When a neutral Nb-on-Ta antisite in Nb4Ta2CN5 (#187) (supercell of 48 atoms) is calculated with DFT (r2SCAN), the mean outward shift of the defect site's first shell of neighbours is 0.010 Å and the largest shift of a host atom is 0.013 Å. When Ca4H6BrCl (C2/m) is calculated with DFT (r2SCAN), the mean distance from Br to its 14 nearest neighbours is 3.188 Å and the mean distance from Cl to its 14 nearest neighbours is 3.164 Å. When Sb substituting for Sn in SnMnAg2S4 (#82) (substitution level 1/4) is calculated with r2SCAN+rVV10, the substitution energy is 1.5 eV. We ran PBEsol+DMFT on Sn4CoFe (#97) and found that its largest lasting moment of a d shell in the paramagnet is 1.436 μB and its largest instantaneous moment of a d shell is 2.127 μB. We ran DFT (PBEsol) on a Cs4Cl3Br(100) slab (#139) (3.5 Å thick layer) and found that its surface energy is 0.1 J/m2. When a neutral W-on-Te antisite in Mo2WS5Te (#156) (pure-element reservoirs, 36-atom supercell) is calculated with DFT (r2SCAN) (remark: doubtful: it includes the strain energy of another functional's geometry), the defect formation energy is 4.3 eV. We ran DFT (r2SCAN) on a SnGe8C(11-20) slab (#160) (3.9 Å thick layer) and found that its work function is 4.5 eV. When the (100) surface of BaIn2Te4 (I422) (8.5 Å film) is calculated with DFT (LDA), the computed band gap is 1.4 eV. We ran SOGGA on Sb substituting for Te (site 6 of 8) in Zn5Cd3Te8 (#8) (substitution level 1/24) (remark: doubtful: it includes the strain energy of another functional's geometry) and found that its substitution energy is 1.4 eV. When Cu substituting for Co (8-fold site) in Al2Co3Fe (#123) (substitution level 1/12) is calculated with DFT (r2SCAN) (remark: doubtful: the cells may be in different spin or electronic states, so their differences needn't come from the stated change), the density of states within about 0.4 eV of the Fermi level is 0.287 states/eV per atom, the spin polarisation near the Fermi level is 30.72 % and the net spin moment of the cell is 22.11 μB. When InNa3Cl6 (#148) is calculated with hybrid DFT (HSE06), the computed widest gap near the Fermi level is 5.140 eV and the computed gap between filled and empty levels is 5.140 eV. We ran DFT (PBEsol) on a CuAu3(100) slab (#139) (4.0 Å thick layer) and found that its density of states within about 0.2 eV of the Fermi level is 0.395 states/eV per atom.